First-principles data

Al3Os2 in I4/mmm, No. 139; PBEsol on rescaled r2SCAN geometries (remark: not checked against measurements); bulk Sharvin conductance per unit area in the [100] direction at 300 K 0.558 ×10¹⁵ S/m²
OsSi in Pm-3m, No. 221; r2SCAN (remark: not checked against measurements); bulk Sharvin conductance per unit area in the [100] direction at 300 K 0.434 ×10¹⁵ S/m²
TaN in Fm-3m, No. 225; PBEsol on rescaled r2SCAN geometries (remark: not checked against measurements); bulk Sharvin conductance per unit area in the [1-21] direction at 300 K 1.68 ×10¹⁵ S/m²